the aqueous cleavage of the Al-P bond of AlCl2(H2O)-PH2 (a cluster model of AlP) by HCl, 3 further explicit waters, etchant at 1 mol/L, its parts already together, a path on which the metal first binds the new group by r2SCAN-D4/SMD//B3LYP-D4 (remark: this method missed its lab check; the change with temperature is unreliable; the metal has fewer neighbors than in many solids, so may react far more easily than its film; the metal may hold too few waters; ωB97M-V's barriers on metals are below measured ones) -> decadic logarithm of the Eyring–Polanyi rate per bond in s⁻¹ at 80 °C with the pre-formed etchant complex at 1 mol dm⁻³ 4.8
m-hafnia, Sc(Hf)–F(O) center, charge -1, spin 1/2, on the O site with 3 Hf at a mean 2.08 Å, about C1 symmetry, nucleus: Sc with 6 O at 2.05 to 2.31 Å and 1 F at 2.19 Å, part of the defect, 4.21 Å from the atom with the most spin by PBEsol on HSE06 geometries (remark: transition-metal guests' couplings missed their lab check) -> a_iso(⁴⁵Sc) -0.44 MHz, axial ⁴⁵Sc HFC parameter b (A∥ = A_iso + 2b) -0.18 MHz
bare Rh(111), I atom (bonded to 3 Rh of the surface) of reacted TiI4 (split into I3Ti (on Rh) and I (on Rh)), coverage 1.01 per nm² by r2SCAN on r2SCAN+rVV10 geometries (remark: other products may be lower) -> Bader charge on I in the ground state -0.08 e, Q_Bader of I (final state, incl. core-hole charge) 0.10 e, number of electrons gained by the adsorbate on core-hole formation from Bader analysis, which overestimates the charge transfer 0.88
bare, unpassivated (-111) surface of the monoclinic polymorph of ZrO2, C atom (bonded to H and 3 F) of intact adsorbed CHF3, adsorbed at an areal density of 0.75/nm² by r2SCAN ΔSCF on r2SCAN+rVV10 geometries (remark: its lab check passed, but had no case like this; less sure, as electrons probably drifted into a level that the hole pulls down) -> C 1s binding energy (referenced to the vacuum level of the adsorbate-free surface, calibrated to one measured line) 297.86 eV
low quartz (silica), Cu(i)–Zr(Si) center, charge +2, spin 1/2, about C1 symmetry, nucleus: O with 1 Si at 1.65 Å, 1 Zr at 2.03 Å and 1 Cu at 2.05 Å, 2.05 Å from the atom with the most spin by DD-PBE0 on HSE06 geometries -> ¹⁷O Fermi contact term -34.3 MHz, ¹⁷O dipolar hyperfine coupling T (A∥ = a_iso + 2T) -8.42 MHz, oxygen-17 quadrupole coupling constant (QCC) 3.46 MHz, Voronoi spin population of the atom 0.041 electrons
Y-doped layered hexagonal AlN (33.3% of cation sites, layers held flat), epitaxial constraint: wurtzite-phase (0001), biaxial strain 0%, single quasirandom configuration, Al32Y16N48 by r2SCAN+rVV10 -> mean net Bader charge of Al 2.49 e, mean net Bader charge of Y 1.95 e, mean net Bader charge of N -2.31 e
hydroxylated anatase TiO2(001), with 4.7 terminal OH per nm², reaction O-H* + Zr(NMe2)4 → O-Zr(NMe2)3* + HNMe2 (first ligand exchange), 1.28 nm² cell by ωB97M-V//r2SCAN+rVV10 (remark: not checked against measurements; other bonds change too) -> energy change on going from the separated reactants to the separated products -2.88 eV, E_rxn with the gaseous product still adsorbed, relative to the separated reactants -3.86 eV, product desorption energy 0.98 eV
HCOOH* dissociation to HCOO* + H* on PF3/Ru(0001) with 2.9 PF3 species/nm², A = 1.02 nm² by harmonic transition-state theory on r2SCAN+rVV10//rev-vdW-DF2 (remark: the same calculation in rev-vdW-DF2 missed its lab check on clean surfaces' barriers; any barrier to entering the layer is left out) -> log10(sr) at 300 °C, with sr the reactive sticking coefficient without blocking by the layer 0.0
amorphous oxide of In and Zn in the atomic ratio 5:1, In atom (bonded to 5 O and 1 H; to 5 O without the defect; 2.27 Å from the defect) at interstitial H (charge -1; as H on metal; nearest metals In at 1.8 Å, In at 2.3 Å, In at 2.5 Å, In at 3.1 Å and In at 3.1 Å) by HSE06 on r2SCAN geometries (remark: such values missed their lab check, which had only other elements; a learned potential made the glass; usually not the lowest form at this charge; includes a lasting rearrangement of the glass; the sign means little, as η is near 1) -> ¹¹⁵In quadrupolar coupling constant C_Q 300 MHz
transition state of the gas-phase abstraction Mo((CH3)3CN)2Cl2 + CH3 → Mo(CH3C(CH2)(CH3)N)((CH3)3CN)Cl2 + CH4, doublet pathway by ωB97X-D3(BJ) -> breaking C–H bond length 1.34 Å, C-H Mayer bond order (breaking bond) 0.50, length of the forming C–H bond 1.35 Å, Mayer bond order of the forming C-H bond 0.56
H interstitial near the Si3N4–Si(001) interface, within amorphous Si3N4, 0.4 Å off interface 1, attached to 1 N in charge state q = +1, to 1 Si in charge state q = -1 by HISS (remark: one site in one model; a metastable level in HSE06; its rebonding leaves an atom further out short of a bond; the same calculation in HSE06 missed its lab check) -> 0/-1 trap level above the silicon valence band edge 0.65 eV
rutile tin dioxide, N(O)–Al(Sn) center, charge -1, spin 1/2, about C2v symmetry, nucleus: O with 3 Sn at 2.06 to 2.08 Å, 2.99 Å from the atom with the most spin, mean of 4 alike by r2SCAN on HSE06 geometries (remark: in a test radical the isotropic part was over 25% off the all-electron value) -> ¹⁷O Fermi contact term -2.46 MHz, ¹⁷O dipolar hyperfine coupling T (A∥ = a_iso + 2T) -2.24 MHz
θ-TaN(0001), with a full layer of NH in the places of the next N, surface N atom (bonded to 3 Ta, and to Ta of the adsorbate; 0.1 Å above the adsorbate-free surface's top heavy atom) beside the adsorbed product of the step N-TaCl4* + H → N-TaCl3* + HCl (earlier: TaCl5 binds at N-H and loses Cl as HCl), coverage 1.12 per nm² by r2SCAN+rVV10 (remark: an idealized termination; the program warned about the relaxation's electronic state; the product may have lower forms) -> smallest bonded N–Ta distance 2.07 Å, longest N–Ta bond 2.16 Å, substrate–adsorbate bond distance d(N–Ta) 1.95 Å
sapphire (aluminum oxide), Ru(i), charge +3, spin 1/2, about C1 symmetry, nucleus: Ru with 6 O at 1.93 to 2.07 Å and 1 Al at 2.26 Å, part of the defect and with the most spin by HSE06 (remark: transition-metal guests' couplings missed their lab check; the orbital term is left out, and may be large) -> one third of the trace of the ¹⁰¹Ru hyperfine tensor 78.6 MHz, dipolar hyperfine coupling T of ruthenium-101 (A∥ = a_iso + 2T) 32.7 MHz
Cl adsorbed on clean Ir(100), coverage 3.4 nm⁻², cell area 1.18 nm² by r2SCAN+rVV10 -> average Bader charge, before surface modification, on surface Ir atoms that receive 1 added Cl -0.06 e, average Bader charge on surface Ir atoms with 1 added Cl, after surface modification 0.12 e, initial mean bond distance to back-bonded Ir neighbors, intact bonds, for surface Ir that takes up 1 added Cl 2.673 Å, mean bond distance from surface Ir carrying 1 added Cl to its back-bonded Ir neighbours, intact bonds, after modification 2.704 Å
amorphous Ga2O3, O atom (neighbours Ga at 1.92 Å (which has 4 O), Ga at 2.00 Å (4 O), Ga at 2.01 Å (5 O), Ga at 2.34 Å (5 O); 2.07 Å from the defect) at an O vacancy (charge +2; the missing O was bonded to 3 Ga; nearest metals Ga at 1.7 Å, Ga at 2.1 Å, Ga at 2.8 Å, Ga at 3.1 Å and Ga at 3.6 Å), 1 eV broadening applied, energy calibrant: measured ZnO peak by LAK with a full core hole on r2SCAN geometries (remark: such values missed their lab check; a learned potential made the glass; includes a lasting rearrangement of the glass) -> O K-edge onset energy (σ = 0.25 Mb) 532.43 eV, spectral centroid Ec of the oxygen K-edge absorption in the range 528 to 548 eV 538.28 eV, photon energy at the only peak of the oxygen K-edge X-ray absorption spectrum 533.6 eV